Zr₂SrSnO₆ (Amm2, orthorhombic) by HSE06@PBE -> computed band gap 4.57 eV
L10 VIr (P4/mmm), +1.5% biaxial strain in the (001) plane by PBEsol -> computed band gap 0.00 eV
ZrHfO₄ (Pc, monoclinic), under uniaxial strain of +2% in the [010] direction, other dimensions fixed by HSE06@PBE -> computed band gap 5.84 eV
pyrochlore La2Hf2O7 (Fd-3m) by HSE06 -> computed band gap 5.97 eV; vs lab value: La2Hf2O7 (pyrochlore, Fd-3m): optical gap = 5.55 eV (film, indirect, annealed at 950 C, transmittance Tauc plot)
ZnMgSe₂ (R3m, rhombohedral) by HSE06@PBE -> computed band gap 2.63 eV
CuNi₂Co (P4mm, tetragonal) by PBE -> computed band gap 0.00 eV
Ba3SrNb2O9 (P63/mmc), at 4 GPa by HSE06@PBE -> computed band gap 5.23 eV
TaScCl₈ (P2, monoclinic) by HSE03 -> computed band gap 2.88 eV
δ-MgB₂H₈, (100) in-plane biaxial strain of +0.5% by HSE06@PBE -> computed band gap 6.65 eV
FeNaCs₂F₆ (Fm3̄m, cubic), (001) in-plane biaxial strain of -4.5% by PBE -> computed band gap 1.79 eV
NbNaO₃ (R3m, rhombohedral) by LDA -> computed band gap 2.24 eV; vs lab value: NbNaO3 (Pbcm): band gap = 3.48 eV
Nb₂O₅ (Cmmm, orthorhombic), under uniaxial strain of +1.6% in the [100] direction by HSE06@PBE -> computed band gap 3.35 eV; vs lab value: unstrained Nb2O5 (phase not stated): band gap = 3.41 eV